Simulation summary

Compound & Symmetry & Theory & Result \\
\hline
C$_{6}$H$_{8}$CdN$_{10}$O$_{2}$ & Fdd2 & r²SCAN+rVV10 & NN N–H separation 1.04 Å; NN C–H separation 1.09 Å; NN C–O separation 1.23 Å; minimum N–N interatomic distance 1.29 Å; NN C–N separation 1.33 Å; NN Cd–N separation 2.25 Å \\
Ca3UP4 & P2/c & r2SCAN meta-GGA & electron effective mass m$_{e}$* at 5° from the (001) normal 8.2 m0; electron effective mass along a direction 5° from [100] 9.2 m0; electron effective mass along b 13 m0 \\
Hf$_{2}$ZrFe$_{4}$Si$_{4}$ & Immm & r2SCAN meta-GGA & largest sphere-integrated spin magnetisation 2.19 μ_B; avg. spin splitting (VBM − 1 eV to VBM) 0.074 eV; avg. spin splitting (CBM to CBM + 1 eV) 0.085 eV; maximal spin polarization P of the charge current 29 % \\
CaAg$_{2}$CuF$_{6}$ & P2$_{1}$/c & r²SCAN+U & formation energy -2.27 eV/atom \\
NbVRh$_{2}$ & P4/mmm & r2SCAN meta-GGA & g(E$_{F}$) 0.56 per eV per atom \\
Mn$_{2}$Ni$_{3}$Ge & R-3m & r2SCAN meta-GGA & reflectance at a wavelength of 450 nm 52 %; reflectance at a wavelength of 550 nm 57 %; reflectance at a wavelength of 633 nm 57 %; reflectance at a wavelength of 650 nm 58 % \\
MgGeTe2 & R-3m & r²SCAN+rVV10 & electric field gradient V$_{zz}$ at Mg -0.04 ×10²¹ V/m²; η of the EFG at Mg 0.00; magnitude of the Mg quadrupole coupling constant 0.193 MHz; highest ν$_{NQR}$(Mg) 0.058 MHz; electric field gradient V$_{zz}$ at Ge 0.94 ×10²¹ V/m²; η of the EFG at Ge 0.00 \\
ScMoAl$_{2}$ & Immm & r2SCAN meta-GGA & electron occupation of the 3d subshell per scandium atom 1.9; centroid of the occupied Sc 3d PDOS (E$_{F}$ = 0) -2.27 eV; electron occupation of the 4d subshell per molybdenum atom 5.6; centroid of the occupied Mo 4d PDOS (E$_{F}$ = 0) -1.96 eV; electron occupation of the 3p subshell per aluminum atom 2.2; centroid of the occupied Al 3p PDOS (E$_{F}$ = 0) -3.30 eV \\